Computed values

crystal & symmetry & system & theory & remark & result \\
\hline
TiW2 & Fd-3m & - & optB88-vdW & - & density of states within about 0.2 eV of the Fermi level 0.487 states/eV per atom \\
CaPdRhGe2 & I-4m2 & - & LDA & - & density of states within about 0.2 eV of the Fermi level 0.543 states/eV per atom \\
FeB-type SiTi & - & +1% biaxial strain in (001), no Poisson relaxation & r2SCAN & - & density of states within about 0.2 eV of the Fermi level 0.280 states/eV per atom; energy relative to the unstrained cell 3.331 meV/atom; mean in-plane stress, positive in tension 3.559 GPa \\
TaMo6 & R-3m & +2% biaxial strain in the (0001) plane & optB88-vdW & - & density of states within about 0.2 eV of the Fermi level 0.552 states/eV per atom; energy relative to the unstrained cell 14.70 meV/atom; mean in-plane stress, positive in tension 7.307 GPa \\
MnSnZn & P4/nmm & cell parameters taken from MnZnGe & optB88-vdW & - & density of states within about 0.2 eV of the Fermi level 0.587 states/eV per atom; spin polarisation near the Fermi level -39.08 %; largest spin moment on one atom 2.190 μB \\
AuHfTi & P4/nmm & - & PBEsol & - & density of states within about 0.2 eV of the Fermi level 1.049 states/eV per atom; shear modulus (Hill average) 56.14 GPa; Young's modulus (Hill average) 147.4 GPa; elastic constant C11 182.4 GPa; elastic constant C12 114.3 GPa; elastic constant C13 108.6 GPa \\
ordered ZrS$_{0.5}$Se$_{0.5}$Te & P3m1 & uniaxial [11$\bar{2}$0] strain of +1%, laterally clamped & vdW-DF3-opt2 & - & density of states within about 0.2 eV of the Fermi level 0.246 states/eV per atom; energy relative to the unstrained cell 0.654 meV/atom; uniaxial stress, positive in tension 0.869 GPa \\
Si$_2$TiZr$_2$ & P4/mbm & - & SCAN & - & density of states within about 0.2 eV of the Fermi level 0.951 states/eV per atom \\
P$_3$Y$_2$Zr & I4/mmm & biaxially strained by +0.5% in the (001) plane & r2SCAN & - & density of states within about 0.2 eV of the Fermi level 0.255 states/eV per atom; energy relative to the unstrained cell 0.901 meV/atom; mean in-plane stress, positive in tension 1.343 GPa \\
Fe$_4$ScTi & F$\bar{4}$3m & - & PBEsol+SOC & doubtful & density of states within about 0.2 eV of the Fermi level 0.758 states/eV per atom; largest spin moment on one atom 1.912 μB; largest orbital moment on one atom, in size 0.040 μB \\
Sc$_2$SiTe & R$\bar{3}$m & biaxially strained by +1% in the (10$\bar{1}$0) plane & AM05 & - & density of states within about 0.2 eV of the Fermi level 0.224 states/eV per atom; mean Fermi velocity 5.514 10⁵ m/s; energy relative to the unstrained cell 1.775 meV/atom; mean in-plane stress, positive in tension 1.161 GPa \\
GaSiTaZn & I$\bar{4}$m2 & - & rMS-RPBEl & - & density of states within about 0.2 eV of the Fermi level 0.380 states/eV per atom; mean Fermi velocity 4.675 10⁵ m/s \\
CaO$_6$Pb$_2$Pt & Cmmm & 2.5 GPa & mBEEF & doubtful & density of states within about 0.2 eV of the Fermi level 0.160 states/eV per atom \\
tulameenite (CuFePt$_2$) & - & - & r2SCAN+rVV10 & - & density of states within about 0.2 eV of the Fermi level 0.546 states/eV per atom; mean Fermi velocity 5.664 10⁵ m/s; spin polarisation near the Fermi level -42.71 %; largest spin moment on one atom 3.355 μB \\
NbIr3 & Pm-3m & +3% uniaxial strain along [110], other dimensions held & r2SCAN & - & density of states within about 0.2 eV of the Fermi level 0.365 states/eV per atom; mean Fermi velocity 6.314 10⁵ m/s; energy relative to the unstrained cell 24.99 meV/atom; uniaxial stress, positive in tension 17.12 GPa \\
Al$_2$CuSeTe$_3$ & P1 & - & r2SCAN & - & density of states within about 0.2 eV of the Fermi level 0.695 states/eV per atom; shear modulus (Hill average) 12.32 GPa; Young's modulus (Hill average) 33.11 GPa; Poisson's ratio (Hill average) 0.343; longitudinal speed of sound in a polycrystal 3.253 km/s; transverse speed of sound in a polycrystal 1.589 km/s \\
InMg$_2$Rh$_4$Ti & P4/mmm & - & HSE06 & doubtful: the average over energy may be far from the value at the Fermi level itself, and can even change the other way & density of states within about 0.2 eV of the Fermi level 0.179 states/eV per atom \\
BBi$_5$Ga$_3$In & R3m & - & HSE06 & - & density of states within about 0.2 eV of the Fermi level 0.084 states/eV per atom \\
La$_2$Si$_3$ & Imm2 & - & rSCAN & - & density of states within about 0.2 eV of the Fermi level 0.338 states/eV per atom \\
Ta$_2$Ti$_2$W$_3$ & R$\bar{3}$m & cell parameters taken from Ta$_2$W$_3$Mo$_2$ & optB88-vdW & - & density of states within about 0.2 eV of the Fermi level 1.269 states/eV per atom \\
Sn2PbSi & C2 & on the lattice of Sn2GeSi & PBEsol & - & density of states within about 0.2 eV of the Fermi level 0.058 states/eV per atom \\
Ag2Cu3In & P-62m & - & AM05 & - & density of states within about 0.2 eV of the Fermi level 0.297 states/eV per atom \\
HgPSb & Cm & uniaxial [010] strain of +1.6%, laterally clamped & LDA & - & density of states within about 0.2 eV of the Fermi level 0.135 states/eV per atom \\
AlNb & P$\bar{6}$m2 & - & LDA & - & density of states within about 0.2 eV of the Fermi level 0.750 states/eV per atom; mean Fermi velocity 4.578 10⁵ m/s \\
Ga$_3$Y & Pm$\bar{3}$m & - & LDA & - & density of states within about 0.2 eV of the Fermi level 0.386 states/eV per atom; mean Fermi velocity 7.859 10⁵ m/s \\
Al$_3$Ga$_2$NiSc$_3$ & P$\bar{6}$2m & - & WC & - & density of states within about 0.2 eV of the Fermi level 0.308 states/eV per atom \\
Pd$_2$RhSn & P4/mmm & cell parameters taken from RhNi$_2$Sn & PBEsol+SOC & - & density of states within about 0.2 eV of the Fermi level 0.806 states/eV per atom \\
Co$_2$P$_2$Zr & P$\bar{3}$m1 & uniaxial [11$\bar{2}$0] strain of +3%, laterally clamped & PBEsol & - & density of states within about 0.2 eV of the Fermi level 0.845 states/eV per atom; energy relative to the unstrained cell 10.78 meV/atom; uniaxial stress, positive in tension 8.237 GPa \\
AlSiSr & I4$_1$md & - & rSCAN & - & density of states within about 0.2 eV of the Fermi level 0.396 states/eV per atom \\
ordered Ba$_{0.5}$Ca$_{0.5}$N$_2$ & C2 & -3% biaxial strain in (001), no Poisson relaxation & r2SCAN+D3(BJ) & - & density of states within about 0.2 eV of the Fermi level 0.443 states/eV per atom \\
CaInN & P4/nmm & - & MS-B86bl & - & density of states within about 0.2 eV of the Fermi level 0.124 states/eV per atom \\
Ag$_4$AlZn$_2$ & I4/mmm & - & PBEsol & - & density of states within about 0.2 eV of the Fermi level 0.281 states/eV per atom; shear modulus (Hill average) 30.76 GPa; Young's modulus (Hill average) 83.78 GPa; elastic constant C11 155.6 GPa; elastic constant C12 60.75 GPa; elastic constant C13 91.76 GPa \\